Crystal  Space group  Method  Absorptive part of the interband relative permittivity at 3 eV  Absorptive part of the interband relative permittivity at 5 eV
Y₆CuS₄  Cmcm, orthorhombic  DFT-r2SCAN  4.9  4.5